DFT results

Within SOGGA, GaSrSiH (space group No. 156) (+2.4% biaxial strain in the (10-10) plane, other dimensions held) is found to have a lowest zone-centre optic mode frequency (negative when imaginary) of 122.8 cm⁻¹.

Pd3La (space group No. 194) was studied in MACE-MPA-0 (machine-learned potential), where its lowest zone-centre optic mode frequency (negative when imaginary) equals 50.89 cm⁻¹.

Measurements on TiO2 (phase not stated) at ambient pressure find a refractive index of 2.586. Measurements on TiO2 (rutile, P42/mnm) at ambient pressure find an electronic permittivity of 7.3 (square of refractive index) and a size of the birefringence of 0.29 (at 589 nm, uniaxial positive). Within PBEsol, titania (TiO2) (space group No. 194) (at 6 GPa) is found to have a lowest zone-centre optic mode frequency (negative when imaginary) of -133.0 cm⁻¹, a relative permittivity εr (electronic contribution, averaged over directions) of 3.168, a n∞ (orientational average) of 1.780 and a birefringence Δn (ne − no) of 0.007.

Ba4As2S (space group Fd-3m) was studied in PBEsol, where its lowest zone-centre optic mode frequency (negative when imaginary) equals 31.06 cm⁻¹.

Na2LiF6 (space group No. 150) was studied in SevenNet-l3i5 (machine-learned potential) (remark: doubtful: it relaxed to a cell whose proportions differ from the given one's by over 8%), where its lowest zone-centre optic mode frequency (negative when imaginary) equals -217.3 cm⁻¹.

NbCo3B2 (space group P6/mmm) was studied in PBEsol, where its lowest zone-centre optic mode frequency (negative when imaginary) equals 114.4 cm⁻¹.

SbFeO3 (space group No. 161) was studied in CHGNet 0.3.0 (machine-learned potential) (remark: not the ground state), where its lowest zone-centre optic mode frequency (negative when imaginary) equals 76.47 cm⁻¹.

Within MACE-MPA-0 (machine-learned potential), Cu2CeSi2 (space group No. 139) (at 8 GPa) is found to have a lowest zone-centre optic mode frequency (negative when imaginary) of 91.58 cm⁻¹.

Within MACE-MPA-0 (machine-learned potential), Ru8Ir4AlTaTi2 (space group No. 42) is found to have a lowest zone-centre optic mode frequency (negative when imaginary) of 59.73 cm⁻¹.

A nanosheet of niobium disulphide (NbS2) (+2% uniaxial strain in its plane, at right angles to a shortest lattice vector) was studied in r²SCAN, where its lowest zone-centre optic mode frequency (negative when imaginary) equals 186.9 cm⁻¹.

InGeS3 (space group No. 162) was studied in PET-OMAD-S+D3(BJ) (machine-learned potential), where its lowest zone-centre optic mode frequency (negative when imaginary) equals 50.28 cm⁻¹.

Within MACE-MPA-0 (machine-learned potential), Sc4La2P2S (space group No. 8) is found to have a lowest zone-centre optic mode frequency (negative when imaginary) of 65.69 cm⁻¹.